Computed values

Within DFT-LDA, perovskite SrZrO3 with 1 Ce for Zr in 8 formula units (stress-free, space group P-1, pseudocubic axes a ≤ b ≤ c) (remark: the same calculation in PBEsol on the r2SCAN+rVV10 structure missed its lab check) is found to have an optical dielectric constant ε$_{opt}$ (E ∥ a) of 4.72, an ε^∞_bb of 4.77 and a high-frequency dielectric constant along c of 4.77.

Within DFT-LDA, SrHfO$_{3}$ (perovskite, 8 f.u. cell, 1 Cd in place of Sr) (SG P$\bar{4}$m2, σ$_{ij}$ = 0, pseudocubic a ≤ b ≤ c) (remark: the same calculation in PBEsol on the r2SCAN+rVV10 structure missed its lab check) is found to have an optical dielectric constant ε$_{opt}$ (E ∥ a) of 4.51, an ε^∞_bb of 4.51 and a high-frequency dielectric constant along c of 4.65.

a rutile TiO$_{2}$/GeO$_{2}$ (101) superlattice (1/3 cation-layer sequence, stress-free, sp. gr. P21/c, ideal rutile axis convention) was studied in DFT (PBEsol) (remark: the same calculation in PBEsol on the r2SCAN+rVV10 structure missed its lab check), where its optical dielectric constant ε$_{opt}$ (E ∥ a) equals 5.12, its ε^∞_bb equals 5.14 and its high-frequency dielectric constant along c equals 5.56.

(Y, P) co-doped anatase TiO$_{2}$ (1 Y_Ti + 1 P_Ti in 16 f.u.) (most favorable arrangement found, cell and ions relaxed, space group Pm, axes referred to ideal anatase, a ≤ b) was studied in DFT (PBEsol) (remark: the same calculation in PBEsol on the r2SCAN+rVV10 structure missed its lab check), where its optical dielectric constant ε$_{opt}$ (E ∥ a) equals 6.51, its ε^∞_bb equals 5.88 and its high-frequency dielectric constant along c equals 5.54.

Within DFT (PBEsol), a periodically repeated stack of (100)-oriented TiO$_{2}$ and HfO$_{2}$ layers on a common anatase lattice (2 and 1 cation planes in turn, stress-free, space group Imma, the ideal anatase cell's axes) (remark: the same calculation in PBEsol on the r2SCAN+rVV10 structure missed its lab check; functionals give different space groups) is found to have an optical dielectric constant ε$_{opt}$ (E ∥ a) of 6.01, an ε^∞_bb of 5.79 and a high-frequency dielectric constant along c of 5.54.

Within DFT-LDA, the Ruddlesden-Popper phase Sr$_{5}$Ti$_{4}$O$_{13}$ with 2 La-for-Sr and 2 Na-for-Sr substitutions per 2 formula units (lowest-energy configuration found, zero stress, SG P1, ideal RP-cell axes a ≤ b) (remark: the same calculation in PBEsol on the r2SCAN+rVV10 structure missed its lab check) is found to have an optical dielectric constant ε$_{opt}$ (E ∥ a) of 5.74, an ε^∞_bb of 5.74 and a high-frequency dielectric constant along c of 5.23.

Within DFT (PBEsol), perovskite SrZrO3 with 1 Zr vacancy and 2 O vacancies in 8 formula units (lowest arrangement found, stress-free, space group P1, pseudocubic axes a ≤ b ≤ c) (remark: the same calculation in PBEsol on the r2SCAN+rVV10 structure missed its lab check; the perovskite cell is partly reconstructed) is found to have an optical dielectric constant ε$_{opt}$ (E ∥ a) of 4.17, an ε^∞_bb of 4.19 and a high-frequency dielectric constant along c of 4.15.

Within DFT-LDA, perovskite BaTiO$_{3}$ with 4 K on the Ba site and 4 Nb on the Ti site in 8 formula units (unstressed Cc phase, one quasi-random configuration, a ≤ b ≤ c in the pseudocubic frame) (remark: the same calculation in PBEsol on the r2SCAN+rVV10 structure missed its lab check) is found to have an optical dielectric constant ε$_{opt}$ (E ∥ a) of 6.06, an ε^∞_bb of 5.92 and a high-frequency dielectric constant along c of 5.92.